PBEsol ΔSCF on r2SCAN geometries gives Al on Si's site in α-quartz SiO2 [P3221] (charge -1, atom: O with 1 Si at 1.58 Å and 1 Al at 1.73 Å, 1.7 Å from the defect) (remark: such values missed their lab check; r2SCAN's shift here is over 100% off that measured for like bonds) a core-level O 1s binding-energy shift (relative to the perfect crystal) of -2.27 eV.